DFT results

With PBEsol, we obtain for the P_S-C_S associate in 2H-MoS2 (2H polytype, lattice parameters from experiment, C3v defect in the -1 charge state) a mean separation of the defect's carbon atom from 3 neighbouring molybdenum atoms of 2.014 Å and a bond length r(P–C) in the defect centre of 2.094 Å.